First-principles data

According to TASK, an As dangling bond (one As, one Ga, one In back-bond) with O replacing the As, near the Al2O3/As-terminated In0.5Ga0.5As(001) interface (depth 1.3 Å in In0.5Ga0.5As from interface 2, between its lower As-terminated (001) face and Al2O3) (remark: one site in one model; shallow levels aren't counted; the defect moves or rebonds away from this site) has a stable charge state at the VBM of In0.5Ga0.5As of -1 e and a favored charge state under n-type-limit conditions, E_F = E_C of In0.5Ga0.5As of -2 e.